Simulation summary

Ti–O bond cleavage in Ti(OH)₃-OTi(OH)₃ (a cluster model of TiO₂) by HF₂⁻ in aqueous solution (no further explicit waters, etchant at 1 mol/L, a path on which the metal first binds the new group) was studied in ωB97M-V/SMD//B3LYP-D4 (remark: this method missed its lab check; the metal has fewer neighbors than in many solids, so may react far more easily than its film; the metal may hold too few waters; with so few waters the barrier may be far off; ωB97M-V's barriers on metals are below measured ones; forms with a further bridge, which can be much lower, were left out), where its gas-phase electronic part of the Gibbs energy barrier at 25 °C equals 56.2 kJ/mol, its continuum solvation part of the Gibbs energy barrier at 25 °C equals -19.7 kJ/mol, its zero-point part of the Gibbs energy barrier at 25 °C equals 2.7 kJ/mol, its thermal enthalpy part of the Gibbs energy barrier at 25 °C equals -3.8 kJ/mol and its entropic (-TΔS) part of the Gibbs energy barrier at 25 °C equals 9.1 kJ/mol.
The Y-Sc pair (YHf–ScHf) in monoclinic hafnium oxide (charge -1, spin 1/2, about C1 symmetry, nucleus: O with 3 Hf at 2.04 to 2.18 Å, 2.7 Å from the atom with the most spin) was studied in DD-PBE0 on HSE06 geometries (remark: this charge is never the stable one; the sign means little, as η is near 1), where its quadrupole coupling eQVzz/h of ¹⁷O equals -1.53 MHz.
Within HSE06, Ga-vacancy defect near the interface of a pseudomorphically strained Al₀.₂₅Ga₀.₇₅N epilayer on GaN(0001) (4.2 Å into the Al0.25Ga0.75N from interface 1, the Ga face, (0001), of GaN against Al0.25Ga0.75N, at a site bonded to 4 N, Fermi level at the VBM of GaN, against α-Ga) (remark: one site in one model; the defect moves or rebonds away from this site; not converged with the cell's size; a hybrid's energy for a metal is a doubtful reference; not checked against measurements) is found to have a formation energy (charge +4) of 5.35 eV and a formation energy (charge +3) of 5.42 eV.
An F atom (in C4F3; bonded to C; F-C 1.34 Å; one of 2 alike) of reacted hexafluorobutadiene (split into 3 × F (on Al) and C4F3 (on Al and N)) on bare AlN(10-10) (coverage 1.08 per nm²) was studied in PBEsol ΔSCF on r²SCAN+rVV10 geometries (remark: its lab check passed, but had no case like this; other products may be lower), where its core-level F 1s binding energy (from the vacuum level of the adsorbate-free surface, calibrated to one measured line) equals 691.14 eV.
InGaZnO₄:B (R3m) at a doping concentration of 7.7×10²⁰ cm⁻³ (6.25% of Zn replaced) (crystal with Ga and Zn in separate layers, periodic array of neutral dopants, at the undoped r2SCAN lattice, site symmetry m, no spin-orbit coupling) was studied in LAK on r²SCAN geometries (remark: the same calculation in HSE06 missed its lab check; another form is close in energy, and other methods may prefer it), where its rise of the absorption edge (undoped host with as many electrons in rigid bands) equals 0.979 eV, its optical effective mass (undoped host with as many electrons in rigid bands) equals 0.394 m_e and its unscreened plasma energy (undoped host with as many electrons in rigid bands) equals 1.64 eV.
The band of the rock of SiH2 bonded to two O (mixed with the skeletal bend at SiH2 bonded to two O; one mode per cell) at the reacting site after the step O-SiH3* + H2O → O-SiH2(OH)* + H2 (earlier: SiH3(NiPr2) binds at O-H and loses NiPr2 as HNiPr2) on amorphous InGaZnO₄ surface model (OH coverage = 6.9 nm⁻²) (1.2 nm² cell) was studied in rev-vdW-DF2 (remark: not checked against measurements; one small patch, and a learned potential made the glass; the product may have lower forms), where its infrared intensity (per cell, field normal to the surface) equals 38 km/mol.
An unsupported nanowire of diameter 1.33 nm with its axis along [010], made of orthorhombic iridium monosilicide (#62) (32 atoms per repeat, as Ir16Si16, 300 K, current along the wire, by projection on atomic spheres) was studied in r²SCAN, where its share of the ballistic conductance (on the undercoordinated atoms) equals 66.0 %.
Within GGA-PBEsol, Cr on W's site at the ⟨100⟩ edge dislocation in W (Im-3m) (Burgers vector ⟨100⟩, line along ⟨011⟩, glide plane (011), one defect per 8.9 Å of line) (remark: the same calculation in r2SCAN missed its lab check) is found to have a binding energy to the dislocation (positive if they attract) of 1.43 eV.
Within G0W0@ωB97X-D3(BJ)//ωB97X-D3(BJ), gaseous GeCpCl3 (name: trichloro(cyclopentadienyl)germane) is found to have a binding energy of occupied level 1 (counted from the highest, with levels of like energy grouped) of 9.1 eV, a binding energy of occupied level 2 (counted from the highest, with levels of like energy grouped) of 10.6 eV, a binding energy of occupied level 3 (counted from the highest, with levels of like energy grouped) of 11.8 eV, a binding energy of occupied level 4 (counted from the highest, with levels of like energy grouped) of 11.9 eV, a binding energy of occupied level 5 (counted from the highest, with levels of like energy grouped) of 12.3 eV and a binding energy of occupied level 6 (counted from the highest, with levels of like energy grouped) of 13.4 eV.
Within PBEsol on HSE06 geometries, Al on Zr's site next to Al on Zr's site in monoclinic ZrO2 (P21/c) (charge -1, spin 1/2, about C1 symmetry) (remark: this charge is never the stable one) is found to have a net spin on all the Al atoms of -0.01 electrons, a net spin on all the O atoms of 1.01 electrons and a net spin on all the Zr atoms of -0.01 electrons.
Within HSE06 on r²SCAN+rVV10 geometries, tetragonal ZrO₂ (P42/nmc) with anion-sublattice substitution of 1.56% N and 1.56% Cl (stress-free, Zr32O62NCl cell) (remark: the same calculation in r2SCAN+rVV10 missed its lab check) is found to have an energy relative to the polar Pca21 phase of 38.6 meV per formula unit.
Within r²SCAN+rVV10 on rev-vdW-DF2 geometries, an ordered monolayer of the phosphonic acid C6H7O3P (R-PO(OH)2 → RPO3H* + ½ H2, R = phenyl) on pristine Al(111) (4.84 molecules per nm², 2 per cell) (remark: not checked against measurements; a thicker slab binds a little more weakly) is found to have a reaction energy per molecule (from the uncoated surface and the gas, negative if favourable) of -2.82 eV.
The etch step (*Ge)(*GeH)2GeCl + HF(g) → (*Ge)(*GeH)GeClF + *GeH2 (HF breaking the Ge-Ge chain bond) on Ge(110), with one H on each top Ge atom (1.36 nm² cell) was studied in r²SCAN+rVV10 (remark: not checked against measurements), where its adsorption energy before reaction (negative if bound) equals -0.32 eV, its reaction energy (from the separated reactants to the product) equals 0.90 eV and its reaction energy (from the separated reactants to the product, at the best site found) equals 0.81 eV.
A Ga atom (bonded to 5 O; 2.30 Å from the defect) at interstitial H (charge +1; as a hydroxyl; nearest metals Zn at 2.3 Å, Ga at 2.3 Å, Zn at 2.8 Å, Ga at 2.9 Å and Ga at 3.0 Å) in non-crystalline In–Ga–Zn oxide with [In]:[Ga]:[Zn] = 1:3:2 was studied in r²SCAN (remark: not checked against measurements; a learned potential made the glass; includes a lasting rearrangement of the glass; without the cell's charged background, about 0.2 eV higher per unit of positive charge; with the core hole its sign may differ), where its initial-state Ga 1s binding-energy shift (relative to its element's mean in the defect-free film) equals 0.06 eV and its initial-state Ga 1s binding-energy shift (relative to the same atom without the defect) equals -0.01 eV.
Within r²SCAN, interstitial O in amorphous In-Zn oxide (In:Zn = 1:1) (Fermi level at the conduction band minimum, against ½O2) (remark: a learned potential made the glass; not checked against measurements, and a related check on crystals missed) is found to have a standard deviation over sites of the formation energy (charge 0) of 0.14 eV.
The band of the Hf-Cl stretch of Cl bonded to Hf (one mode per cell) at the reacting site after the step HfCl4 → HfCl3* + Cl* on bare rutile SnO2(110) (1.3 nm² cell) was studied in rev-vdW-DF2 (remark: not checked against measurements; the product may have lower forms), where its infrared intensity (per cell, field normal to the surface) equals 31 km/mol.
Within HSE06, a Mg substitutional on Si (MgSi) in zincblende silicon carbide (3C polytype, charge +1, spin 3/2, about Td symmetry, nucleus: C with 3 Si at 1.86 Å and 1 Mg at 2.13 Å, with the most spin, mean of 4 alike) is found to have an isotropic ¹³C hyperfine coupling a of 12.8 MHz, an axial ¹³C hyperfine coupling b (A∥ = a + 2b) of 14.8 MHz, a net spin on the atom (in its Voronoi cell) of 0.476 electrons, a net s spin on the atom (in its PAW sphere) of 0.014 electrons and a net p spin on the atom (in its PAW sphere) of 0.261 electrons.
Within r²SCAN, self-trapped holes (a peroxide at charge +2) in amorphous Ga-Zn oxide (Ga:Zn = 1:5) (on atoms within a few Å of an O site at the top of the valence band, originally bonded to Zn at 1.90 Å, Zn at 1.98 Å, Zn at 1.98 Å, Zn at 2.01 Å, Fermi level at the conduction band minimum, against the perfect film) (remark: a learned potential made the glass; not checked against measurements, and a related check on crystals missed; a single hole may be bound too weakly; one site in one model; includes a lasting rearrangement of the glass; the holes would rather be in the valence band) is found to have a formation energy (charge +1) of 1.49 eV.
Within DD-RSH-CAM, a B substitutional on O (BO) in orthorhombic disilicon dinitride oxide (#36) is found to have a lowest stable charge of -3 e.
An O atom (bonded to 1 In, 2 Ga and 1 Zn; 3.29 Å from the defect) at an O vacancy holding one H (charge +1; as H on metal; the missing O was bonded to 2 In, 1 Ga and 1 Zn; nearest metals In at 2.0 Å, In at 2.1 Å, Ga at 2.7 Å, Zn at 2.9 Å and Zn at 3.0 Å) in non-crystalline In–Ga–Zn oxide with [In]:[Ga]:[Zn] = 3:2:1 was studied in r²SCAN (remark: not checked against measurements; a learned potential made the glass; without the cell's charged background, about 0.2 eV higher per unit of positive charge; with the core hole its sign may differ), where its initial-state O 1s binding-energy shift (relative to its element's mean in the defect-free film) equals -0.08 eV and its initial-state O 1s binding-energy shift (relative to the same atom without the defect) equals -0.25 eV.
Within HISS, nitrogen substituting for oxygen together with added hydrogen near the amorphous SiO₂/amorphous InGaZnO₄ interface (6.3 Å into the amorphous InGaZnO4 from interface 2) (remark: one site in one model; a metastable level in HSE06; the passivant doesn't stay bonded at the defect; includes a wider rearrangement of the stack; an unsure charge correction; the same calculation in HSE06 missed its lab check) is found to have a transition level above valence band of amorphous InGaZnO4 (+6/+5) of 2.46 eV, a transition level above valence band of amorphous InGaZnO4 (+4/+3) of 2.27 eV and a transition level above valence band of amorphous InGaZnO4 (+3/+2) of 2.43 eV.
Within PBEsol with a finer k-mesh on r²SCAN+rVV10 geometries, a (001) slab of HfO₂ in the monoclinic P21/c phase between shorted Ir(110) capacitor plates (8 cation planes thick, clamped to the polar phase's lattice, twofold axis a along the polar phase's long axis, fcc Ir strained to fit the film, abrupt single-domain model) (remark: the same calculation in HSE06 missed its lab check) is found to have an electron barrier (mean of both interfaces) of 1.77 eV and a hole barrier (mean of both interfaces) of 2.29 eV.
CH₃C(CH₃)NCH(a) → CH₃C(CH₃)N(a) + CH(a) at the Al-terminated NiAl(100) surface was studied in RPBE//rev-vdW-DF2 (remark: a structure isn't fully relaxed), where its activation barrier from the adsorbed reactant equals 1.00 eV.
Within harmonic transition-state theory on r²SCAN+rVV10//rev-vdW-DF2, the Langmuir–Hinshelwood reaction between Al(CH₃CH(CH₂)CH₃)3* and RuF₅* yielding Al(CH₃CH(CH₂)CH₃)3F* and RuF₄* on the Al/Ru-terminated RuAl(110) slab (remark: the same calculation in rev-vdW-DF2 missed its lab check on barriers; the energy of spin polarization is rev-vdW-DF2's; close to its periodic image, so may depend on the cell's size; the slab's lower magnetic state isn't used; further bonds break past the saddle) is found to have a log10 of the backward rate constant in s⁻¹ (300 °C, per site at unit coverages) of 3.0.